{"formula": "K₈Na₃LiP₄", "sg": "Imm2, #44", "xc": "DFT-r2SCAN", "energy of mixing from K2NaP and K2LiP in the P63/mmc structure [meV/atom]": 4.865}